Y7C2Bi3 [Cmmm] / r2SCAN+rVV10 / atomic volume 24.6 Å³ per atom
La2Al3 [Fdd2] / DFT (r2SCAN) / atomic volume 25.9 Å³ per atom
LiTiVO5 [C2/c] / DFT (r2SCAN) / atomic volume 11.6 Å³ per atom
zinc dichromate (ZnCr2O7) [P21] / DFT (r2SCAN) / atomic volume 16.3 Å³ per atom